First-principles data

When the (110) surface of ScZrRuIr in F-43m (11.4 Å film) is calculated with PET-OMAD-S (machine-learned potential), the surface energy is 2.06 J/m2.
We ran DFT-r2SCAN on the (110) surface of TiPd2In in Fm-3m (4.5 Å film) and found that its work function is 4.28 eV.
We ran DFT-r2SCAN on a neutral vacant S site in Sc₈InS₄ in I4/m (pure-element reservoirs, 26-atom supercell) and found that its formation energy is 4.54 eV.
When Ca substituting for In in hexagonal InGaO3 in P63/mmc (1 in 6) is calculated with TPSS (remark: doubtful: it includes the strain energy of another functional's geometry), the substitution energy is -0.93 eV.
When the (100) surface of SnHgS2 in P-1 (11.2 Å film) is calculated with HISS (remark: doubtful), the work function is 5.35 eV.
We ran DFT-r2SCAN on a (110)-oriented surface of Ca₄YIn₅ in P4/mmm (t_film = 8.0 Å) and found that its surface energy is 0.77 J/m2.
When a neutral vacant Cd site (site 2 of 2) in Cd₄HfSnO₈ in P2/m (pure-element reservoirs, 28-atom supercell) is calculated with DFT-HSE06 (remark: doubtful: it includes the strain energy of another functional's geometry), the formation energy is 5.78 eV.
When Sn substituting for Co in delafossite PdCoO2 in R-3m (1 in 7) is calculated with DFT-r2SCAN, the density of states within about 0.4 eV of the Fermi level is 0.310 states/eV per atom.
We ran DFT-r2SCAN on O-site Se (site 2 of 3) in GeO₂ (germanium dioxide) in Ama2 (substituted fraction x = 1/24) and found that its substitution energy is 2.60 eV.
We ran DFT-HSE06 on a (11-20)-oriented surface of CaYS₂ in P6₃/mmc (t_film = 3.9 Å) and found that its density of states within about 0.2 eV of the Fermi level is 0.481 states/eV per atom.
When Cs₆P₂Se₅S in Cm is calculated with SCAN+rVV10 (remark: doubtful: it includes the strain energy of another functional's geometry), the formation energy is -1.06 eV/atom.
We ran HSE03 on a (110)-oriented surface of Sc₃Hf₄Zr₄ in Immm (t_film = 7.7 Å) and found that its work function is 4.25 eV.
When RbHgBr₃ in C2/m is calculated with DFT (LDA), the mean electron effective mass is 0.38 m_e.
We ran HSE12 on a thin film exposing the (0001) face of TaNi₃ (thickness of about 13 Å, with substitution of the outermost Ni by Co) (remark: doubtful: the result may owe much to the strain of another method's geometry) and found that its work function is 4.82 eV.
We ran DFT-r2SCAN on a neutral Mo vacancy in W3MoC4 in P-6m2 (32-atom cell, from the pure elements) and found that its formation energy is 6.10 eV.
We ran PET-MAD-S 1.6 (machine-learned potential) on CoPbO6At in P312 and found that its bulk modulus is 86 GPa.